Q: What does r2SCAN with HSE06 band edges give for a Bi substitutional on Y in Y₃Al₅O₁₂ garnet (remark: a further charge may be stable)?
A: The highest stable defect charge state is 2 e and the lower end of the stable charge-state range is 0.00 e.

Task: estimate the DFT-HSE06 result for Gd on Zn's site in MgZn3Se4 (P-43m) (an ordered alloy) (remark: this method missed its lab check).
Answer: highest stable defect charge state 1 e and lower end of the stable charge-state range 0.00 e

Task: estimate the DFT-HSE06 result for a vanadium substitutional on Mg in magnesium aluminium oxide spinel (remark: this method missed its lab check).
Answer: highest stable defect charge state 3 e

Task: estimate the DD-RSH-CAM result for Fe on Mo's site in 2H-MoSe2 (P63/mmc) (remark: this method missed its lab check).
Answer: highest stable defect charge state 0.00 e